First-principles data

C11H18N4S3 (P21, monoclinic) / r2SCAN+rVV10 shifted to the HSE06 gap / direct optical absorption onset E_onset at 1 μm⁻¹: 3.68 eV / calculated excess of the optical onset over the energy gap: 0.33 eV / direct optical absorption onset E_onset at 10 μm⁻¹: 3.73 eV / coefficient of direct absorption for 589 nm light: 0.00 per μm / ideal solar conversion efficiency of a 0.5 micron thick PV cell without phonon-assisted absorption: 0.6 %
RhGeF6 (P-1, triclinic) / r2SCAN shifted to the HSE06 gap / direct optical absorption onset E_onset at 1 μm⁻¹: 3.38 eV / calculated excess of the optical onset over the energy gap: 0.12 eV / direct optical absorption onset E_onset at 10 μm⁻¹: 6.98 eV / coefficient of direct absorption for 589 nm light: 0.00 per μm / ideal solar conversion efficiency of a 0.5 micron thick PV cell without phonon-assisted absorption: 1.7 %
C8H12N2NiO4S (Pmc21, orthorhombic) / r2SCAN+rVV10 shifted to the HSE06 gap / direct optical absorption onset E_onset at 1 μm⁻¹: 5.10 eV / calculated excess of the optical onset over the energy gap: 0.12 eV / direct optical absorption onset E_onset at 10 μm⁻¹: 6.08 eV / coefficient of direct absorption for 589 nm light: 0.00 per μm / ideal solar conversion efficiency of a 0.5 micron thick PV cell without phonon-assisted absorption: 0.0 %
δ-europium pyrosilicate (Pnma, orthorhombic) / r2SCAN shifted to the HSE06 gap / direct optical absorption onset E_onset at 1 μm⁻¹: 3.42 eV / calculated excess of the optical onset over the energy gap: 0.05 eV / direct optical absorption onset E_onset at 10 μm⁻¹: 3.70 eV / coefficient of direct absorption for 589 nm light: 0.00 per μm / ideal solar conversion efficiency of a 0.5 micron thick PV cell without phonon-assisted absorption: 1.6 %
La3CoO6 (Cmc21) / r2SCAN+U shifted to the HSE06 gap / direct optical absorption onset E_onset at 1 μm⁻¹: 3.43 eV / calculated excess of the optical onset over the energy gap: 0.12 eV / direct optical absorption onset E_onset at 10 μm⁻¹: 4.04 eV / coefficient of direct absorption for 589 nm light: 0.00 per μm / ideal solar conversion efficiency of a 0.5 micron thick PV cell without phonon-assisted absorption: 1.3 %
RbPbRhCl6 (P312) / r2SCAN+rVV10 shifted to the HSE06 gap / direct optical absorption onset E_onset at 1 μm⁻¹: 3.08 eV / calculated excess of the optical onset over the energy gap: 0.17 eV / direct optical absorption onset E_onset at 10 μm⁻¹: 4.59 eV / coefficient of direct absorption for 589 nm light: 0.00 per μm / ideal solar conversion efficiency of a 0.5 micron thick PV cell without phonon-assisted absorption: 2.4 %
zinc tetracyanidoborate (ZnB2C8N8) (P-3m1, trigonal) / r2SCAN+rVV10 shifted to the HSE06 gap / direct optical absorption onset E_onset at 1 μm⁻¹: 7.68 eV / calculated excess of the optical onset over the energy gap: 0.36 eV / direct optical absorption onset E_onset at 10 μm⁻¹: 7.84 eV / coefficient of direct absorption for 589 nm light: 0.00 per μm / ideal solar conversion efficiency of a 0.5 micron thick PV cell without phonon-assisted absorption: 0.0 %
C3H5N3O4S (P-1, triclinic) / r2SCAN+rVV10 shifted to the HSE06 gap / direct optical absorption onset E_onset at 1 μm⁻¹: 6.10 eV / calculated excess of the optical onset over the energy gap: 0.04 eV / direct optical absorption onset E_onset at 10 μm⁻¹: 6.18 eV / coefficient of direct absorption for 589 nm light: 0.00 per μm / ideal solar conversion efficiency of a 0.5 micron thick PV cell without phonon-assisted absorption: 0.0 %
ordered K0.5Na0.5MgCl3 (C2/c, monoclinic) / r2SCAN+rVV10 shifted to the HSE06 gap / direct optical absorption onset E_onset at 1 μm⁻¹: 6.38 eV / calculated excess of the optical onset over the energy gap: 0.32 eV / direct optical absorption onset E_onset at 10 μm⁻¹: 7.37 eV / coefficient of direct absorption for 589 nm light: 0.00 per μm / ideal solar conversion efficiency of a 0.5 micron thick PV cell without phonon-assisted absorption: 0.0 %
Li2TlLaBr6 (R3, rhombohedral) / r2SCAN shifted to the HSE06 gap + spin-orbit coupling / direct optical absorption onset E_onset at 1 μm⁻¹: 4.63 eV / calculated excess of the optical onset over the energy gap: 0.15 eV / direct optical absorption onset E_onset at 10 μm⁻¹: 5.25 eV / coefficient of direct absorption for 589 nm light: 0.00 per μm / ideal solar conversion efficiency of a 0.5 micron thick PV cell without phonon-assisted absorption: 0.0 %
C2H5FeN2O2S (P21/c) / r2SCAN+rVV10 shifted to the HSE06 gap / direct optical absorption onset E_onset at 1 μm⁻¹: 3.41 eV / calculated excess of the optical onset over the energy gap: 0.02 eV / direct optical absorption onset E_onset at 10 μm⁻¹: 3.77 eV / coefficient of direct absorption for 589 nm light: 0.00 per μm / ideal solar conversion efficiency of a 0.5 micron thick PV cell without phonon-assisted absorption: 1.6 %
C10H12Br2O4 (P21/c, monoclinic) / r2SCAN+rVV10 shifted to the HSE06 gap / direct optical absorption onset E_onset at 1 μm⁻¹: 3.54 eV / calculated excess of the optical onset over the energy gap: 0.00 eV / direct optical absorption onset E_onset at 10 μm⁻¹: 3.54 eV / coefficient of direct absorption for 589 nm light: 0.00 per μm / ideal solar conversion efficiency of a 0.5 micron thick PV cell without phonon-assisted absorption: 1.1 %